Simulation summary

crystal & space group & method & bulk modulus B0 [GPa] \\
\hline
Zr3Pd4Bi4 & I-42m & r2SCAN & 100 \\